Computed values

formula	space group	theory	calculated E_gap [eV]
Hg7O3Cl2	Pbcm, no. 57	DSH+SOC	2.2